According to GW (G0W0 from PBEsol), Ca$_3$Ga$_2$O$_6$ (No. 139) (under 3 GPa) has a calculated smallest direct gap of 4.381 eV.